compound, symmetry, functional, result
CoSnF6, "R-3, rhombohedral", r2SCAN+U, electron mass (in the ab plane) 0.63 m_e; electron mass (along c) 0.58 m_e
La3O4Br, "Cmcm, orthorhombic", DFT (r2SCAN), electron mass (along a) 0.49 m_e; electron mass (along c) 0.81 m_e; electron mass (along b) 1.0 m_e
antiferroelectric sodium cyanide, -, DFT (r2SCAN), electron mass (along a) 0.91 m_e; electron mass (along b) 3.6 m_e; electron mass (along c) 9.7 m_e
Ba6Ni5O15, "R32, rhombohedral", r2SCAN+U, electron mass (in the ab plane) 6.2 m_e; electron mass (along c) 3.4 m_e
Bi2MoO6, "P4_2/mnm, tetragonal", DFT (r2SCAN), electron mass (in the ab plane) 0.50 m_e; electron mass (along c) 1.6 m_e
LaScNpO6, "P-31c, trigonal", DFT (r2SCAN), electron mass (in the ab plane) 24 m_e; electron mass (along c) 44 m_e
C5H12CdCl3N, Cc, r2SCAN+rVV10, electron mass (at 13° from [10−1]) 0.61 m_e; electron mass (at 19° from [101]) 0.79 m_e; electron mass (along b) 2.4 m_e
strontium iron niobate, "P2_1/c, monoclinic", r2SCAN+U, electron mass (along b) 1.6 m_e; electron mass (at 18° from the normal to the bc plane) 2.5 m_e; electron mass (at 18° from c) 12 m_e
NaCl5, "Cm, monoclinic", r2SCAN+rVV10, electron mass (along [101]) 0.36 m_e; electron mass (along b) 2.3 m_e; electron mass (along [10−1]) 32 m_e
strontium hexahydroxocuprate(II), "P2_1/c, monoclinic", DFT (r2SCAN), electron mass (along b) 32 m_e
Ba3O2Br2, C2/m, r2SCAN+rVV10, electron mass (along b) 0.47 m_e; electron mass (at 17° from c) 1.3 m_e; electron mass (at 17° from the normal to the bc plane) 2.6 m_e
C18H15ClO4, P21, r2SCAN+rVV10, electron mass (at 2° from [101]) 7.0 m_e; electron mass (along b) 16 m_e
CsCaHCl2, "P4/mmm, tetragonal", r2SCAN+rVV10, electron mass (in the ab plane) 0.65 m_e; electron mass (along c) 0.88 m_e
iron aluminate, "P1, triclinic", r2SCAN+U, electron mass (along a) 4.4 m_e; electron mass (at 14° from the normal to the ac plane) 8.7 m_e; electron mass (at 13° from the normal to the ab plane) 9.8 m_e
Cs2CdCr4O14·2H2O, "P-1, triclinic", DFT (r2SCAN), electron mass (at 7° from [101]) 21 m_e; electron mass (at 3° from [10−1]) 32 m_e; electron mass (at 2° from the normal to the ac plane) 40 m_e
Rb2VCl5F, "I4mm, tetragonal", r2SCAN+U+rVV10, electron mass (in the ab plane) 7.8 m_e; electron mass (along c) 4.4 m_e